First-principles data

gas-phase reaction RuCp2 + Si(CH3)(OSiH3)3 → Ru(CH3)Cp + Si(OSiH3)3(cyclo[CHCHCHCHCH]), second reactant: a molecular model of a methyl; surface modeled: a low-k organosilicate | ωB97M-V//ωB97X-D3(BJ) (remark: not checked against measurements) | reaction enthalpy at 298 K: 363.0 kJ/mol | Gibbs energy of reaction at 100 °C and 1 bar: 345.1 kJ/mol | Gibbs energy of reaction at 200 °C and 1 bar: 340.5 kJ/mol | Gibbs energy of reaction at 300 °C and 1 bar: 335.9 kJ/mol | Gibbs energy of reaction at 400 °C and 1 bar: 331.3 kJ/mol
SiH2I2 adsorbed on fluorinated β-Ga2O3(010), with 2.9 terminal F and 8.7 bridging F per nm², coverage 0.73 per nm², intact | r2SCAN+rVV10 (remark: the surface is metastable, as it has a lower form; at best metastable, as a reacted form is lower in r2SCAN+rVV10) | shortest bond from adsorbate I to surface Ga: 2.87 Å | largest change in I-Si bond length on adsorption: 0.063 Å | largest change in Si-H bond length on adsorption: -0.008 Å
Y atom dissolved interstitially in amorphous Si₃N₄, charge state +1, averaged over cells | HSE06 on r2SCAN geometries (remark: not checked against measurements; a learned potential made the glass; the guest binds to a flaw of the glass in some cells; a lower path may be missing) | barrier to migrate 10 Å from its lowest site: 5.75 eV
polar orthorhombic (Pca21) Hf0.5Zr0.5O2 with La on 12.5% of the cation sites and Ta on 12.5% of the cation sites, stress-free, one quasi-random Hf12Zr12La4Ta4O64 cell, single domain, axis 1 the long one and 3 along the polarization as counted from fluorite | r2SCAN+rVV10 (remark: the polar phase is strongly distorted) | clamped-ion piezoelectric constant e33: 0.45 C/m² | internal-strain part of the piezoelectric constant e33: -3.27 C/m² | clamped-ion elastic constant C33: 431 GPa
α-cristobalite SiO₂(101) with 4.9 Q3 silanols (single Si-OH) per nm², reaction O-SiMe3* + O → O-SiMe2(CH2)* + OH (hydrogen abstraction by a radical; following O-H* + SiMe3(NMe2) → O-SiMe3* + HNMe2; the grafted Si is bonded to one O of the surface), A = 1.63 nm² per surface cell | r2SCAN+rVV10 (remark: not checked against measurements) | adsorption energy before reaction (negative if bound): -0.04 eV | reaction energy (from the separated reactants to the separated products): -0.19 eV | reaction energy (from the separated reactants to the separated products, at the best site found): -0.26 eV | reaction energy (from the separated reactants to the adsorbed products, before desorption): -0.37 eV | desorption energy of the gaseous product: 0.17 eV
vacancy-compensated Co-doped Pca2₁ HfO₂, Co on 9.38% of cation sites and vacancies on 4.69% of O sites, cell and ions relaxed to zero stress, single Hf₂₉Co₃O₆₁ SQS cell | DFT-r2SCAN | mean static permittivity (at fixed strain): 22.0 | static permittivity along the long axis a (at fixed strain): 19.0 | static permittivity along b (at fixed strain): 23.0 | static permittivity along the polar axis c (at fixed strain): 23.9
gaseous SiH3I, 10 Pa partial pressure, N₂ buffer gas at 100 Pa | unimolecular rate theory on r2SCAN-D4//PBE0-D3(BJ) (remark: the same calculation in ωB97M-V missed its lab check on main-group rates) | log10 of the total one-step unimolecular decomposition rate in s⁻¹ (100 °C): -19.6 | log10 of the total one-step unimolecular decomposition rate in s⁻¹ (200 °C): -12.9 | log10 of the total one-step unimolecular decomposition rate in s⁻¹ (300 °C): -8.6 | log10 of the total one-step unimolecular decomposition rate in s⁻¹ (400 °C): -5.6 | temperature at which the total one-step unimolecular decomposition rate reaches 0.01 s⁻¹: 585 °C
NiAl (nickel monoaluminide) (space group Pm-3m, #221), large monolayer island on the Al-ended (100) surface, 0 K equilibrium island shape based on [010]- and [011]-oriented steps, unreconstructed | LDA on rescaled PBEsol geometries (remark: the same calculation in r2SCAN+rVV10 missed its lab check; not converged with the slab's thickness or the k-mesh; sensitive to numerical error, as the lowest step costs so little) | ratio of the island's greatest width to its least: 1.41 | share of the island's perimeter (taken by the step along [010]): 100 % | share of the island's perimeter (taken by the step along [011]): 0.0 %
hydroxylated (001) surface of anatase TiO₂ with 4.7 terminal OH groups per nm², N atom (in C11H24HfN3; bonded to H, 2 C and Hf) of reacted HfCp(NMe2)3 (turned into C11H24HfN3 (with H from the slab, on O)), surface coverage 0.78 nm⁻² | PBEsol ΔSCF on r2SCAN+rVV10 geometries (remark: its lab check passed, but had no case like this; the real surface's full reconstruction is left out; other products may be lower) | core-level N 1s binding energy (from the vacuum level of the adsorbate-free surface, calibrated to one measured line): 405.10 eV
gas-phase reaction Mg(SiH3)2 → Mg(SiH3) + SiH3 | a collision-limit estimate on PBE0-D3(BJ) (remark: not checked against measurements) | log10 of an upper bound on the high-pressure rate constant in s⁻¹ (200 °C): -8.6 | log10 of an upper bound on the high-pressure rate constant in s⁻¹ (300 °C): -4.1 | log10 of an upper bound on the high-pressure rate constant in s⁻¹ (400 °C): -0.9
C2H4 adsorbed on Ni(111) | RPBE//rev-vdW-DF2 (remark: the same calculation in rev-vdW-DF2 missed its lab check) | adsorption energy (negative if bound): -0.24 eV | formation energy (against CH4(g) and H2(g)): 2.18 eV
monoclinic hafnium oxide (space group P2₁/c, #14), Al_Hf defect, q = +1, without scattering by free carriers, defect density 1e20 cm^-3, a < b < c setting | HSE06 (partly with r2SCAN force constants) + T-matrix and Boltzmann transport (remark: the same calculation in r2SCAN missed its lab check on dopants that give free carriers; the defect's scattering is probably a little low; the host's anharmonic force constants fit less well than usual; rough, as a distortion around the defect is nearly unstable) | lattice thermal conductivity at 300 K (along a): 9.43 W/(m K) | lattice thermal conductivity at 300 K (along b): 9.89 W/(m K) | lattice thermal conductivity at 300 K (perpendicular to a and b): 8.37 W/(m K)
hydroxylated monoclinic ZrO₂(-111) surface (4.5 bridging OH/nm²), C atom (in C12H33HfN4; bonded to 3 H and C; one of 4 alike) of reacted Hf(NEtMe)4 (turned into C12H33HfN4 (with H from the slab, on O and Zr)), surface coverage 0.75 nm⁻² | r2SCAN+rVV10 (remark: other products may be lower) | bond length C-H: 1.09 Å | bond length C-C: 1.54 Å | height above the adsorbate-free surface's top heavy atom: 1.2 Å
reaction Sc(N(CH3)2)3* → Sc(N(CH3)2)2* + N(CH3)2* on Al/Sc-terminated Al3Sc(111) | harmonic transition-state theory on r2SCAN+rVV10//rev-vdW-DF2 (remark: the same calculation in rev-vdW-DF2 missed its lab check on barriers) | log10 of the forward rate constant in s⁻¹ (200 °C): 6.0 | log10 of the forward rate constant in s⁻¹ (300 °C): 7.3 | log10 of the forward rate constant in s⁻¹ (400 °C): 8.3 | log10 of the backward rate constant in s⁻¹ (300 °C, per site at unit coverages): 8.3 | log10 of the reaction probability per collision from the gas (300 °C): 0.0
amorphous indium gallium zinc oxide with an atomic ratio of In:Ga:Zn = 1:1:2, O atom (bonded to 1 In, 1 Ga and 1 Zn; 3.68 Å from the defect) at interstitial H (charge +1; as a hydroxyl; nearest metals Zn at 2.2 Å, Zn at 2.4 Å, Zn at 2.5 Å, Ga at 2.5 Å and In at 2.7 Å) | LAK on r2SCAN geometries (remark: such values missed their lab check; a learned potential made the glass) | quadrupole coupling C_Q of ¹⁷O: 4.67 MHz
polar orthorhombic (Pca21) Hf0.5Zr0.5O2 with Ge on 6.25% of the cation sites, stress-free, one quasi-random Hf15Zr15Ge2O64 cell, uniform polarization reversal with the polar and spacer layers swapping roles | HSE06 on r2SCAN+rVV10 geometries (remark: not checked against measurements; may be too low, as this method's own top may lie elsewhere; another path to the same state is lower) | switching barrier: 10.5 meV per formula unit
alpha-arsenic triselenide, Ge_Se defect, 4e site, 2-fold As coordination, ⟨d⟩ = 2.43 Å | DD-RSH-CAM | distance from the Ge atom to its nearest neighbour, Se (charge +2): 2.57 Å | displacement of the Ge atom from the lattice site (charge +2): 1.89 Å | distance from the Ge atom to its nearest neighbour, As (charge 0): 2.47 Å | displacement of the Ge atom from the lattice site (charge 0): 0.60 Å | distance from the Ge atom to its nearest neighbour, As (charge -1): 2.50 Å | displacement of the Ge atom from the lattice site (charge -1): 0.21 Å
pair of neutral Ni and Ba atoms in vacuum, lowest-energy state found, classical scattering from the repulsive branch, as a function of c.m. collision energy | scalar-relativistic CCSD(T) (remark: not checked against measurements) | momentum-transfer cross section (at 100 eV): 4.20 Å² | momentum-transfer cross section (at 300 eV): 2.75 Å² | momentum-transfer cross section (at 1000 eV): 1.57 Å² | momentum-transfer cross section (at 3000 eV): 0.832 Å²
interstitial H in amorphous In-Ga oxide (In:Ga = 1:1), 180-atom sample no. 1 | r2SCAN + transition-state theory (remark: a learned potential made the glass; not checked against measurements) | ratio of the proton's diffusivity to the deuteron's (at 100 °C): 2.9 | ratio of the proton's diffusivity to the deuteron's (at 200 °C): 1.9 | ratio of the proton's diffusivity to the deuteron's (at 300 °C): 1.5 | ratio of the proton's diffusivity to the deuteron's (at 400 °C): 1.4
tetragonal (P42/nmc) Hf0.5Zr0.5O2 with Ge on 6.25% of the cation sites, clamped to the polar phase's (111) plane at 0% biaxial strain, in its own lowest orientation, one quasi-random Hf15Zr15Ge2O64 cell | DFT-PBEsol (remark: not checked against measurements) | mean optical permittivity: 5.31
TiO₂:In,H (rutile, 1 In_Ti + 1 H_i in 8 f.u.), lowest-energy configuration found, relaxed to zero stress, space group P1, ideal rutile axes with a ≤ b, single domain at 0 K and constant strain | DFT (LDA) (remark: the same calculation in r2SCAN+rVV10 missed its lab check; undoped rutile TiO2 comes out much too soft) | permittivity between fields of ±1 MV/cm (along a): 80.2 | polarization induced by 1 MV/cm (along a, in the stiffer sense): 6.64 μC/cm² | energy density stored at 1 MV/cm (along a, in the stiffer sense): 3.22 J/cm³ | polarization induced by 1 MV/cm (along a, in the softer sense): 7.39 μC/cm² | energy density stored at 1 MV/cm (along a, in the softer sense): 3.73 J/cm³
Ru(CH₂)(a) → Ru(a) + CH₂(a) on the (0001) face of ruthenium | RPBE//rev-vdW-DF2 | activation barrier from the adsorbed reactant: 0.31 eV
the gas-phase reaction [ZnH(SMe)]2 → 2 ZnH(SMe) | a collision-limit estimate on ωB97M-V//PBE0-D3(BJ) (remark: not checked against measurements) | log10 of an upper bound on the high-pressure rate constant in s⁻¹ (200 °C): 6.4 | log10 of an upper bound on the high-pressure rate constant in s⁻¹ (300 °C): 8.5 | log10 of an upper bound on the high-pressure rate constant in s⁻¹ (400 °C): 10.0
solid Mg(thd)2(tmeda), molecular crystal, space group P21/c, 4 formula units per primitive cell, an ordered model of a disordered crystal | rev-vdW-DF2 | mean Mg-O bond length: 2.026 Å | mean Mg-N bond length: 2.286 Å | shortest intermolecular H-H contact: 2.24 Å | shortest intermolecular C-H contact: 2.85 Å | shortest intermolecular C-C contact: 3.52 Å